Simulation summary

[r2SCAN ΔSCF on r2SCAN+rVV10 geometries] aminated monoclinic HfO2(001), with 3.8 bridging NH2 and 3.8 bridging OH per nm², surface Hf atom (bonded to 5 O and N, and to F of the adsorbate; 1.1 Å below the adsorbate-free surface's top heavy atom; one of 2 alike) beside reacted hexafluorobutadiene (split into C4F5 (on O) and F (on Hf)), coverage 0.95 per nm² (remark: its lab check passed, but had no case like this; the surface is metastable, as it has a lower form; its calibration, in a metal, may not carry over; other products may be lower; less sure for a transition metal in a compound): E_B(Hf 4f7/2) (adsorbate-free surface E_vac = 0, calibrated to one experimental line) = 20.60 eV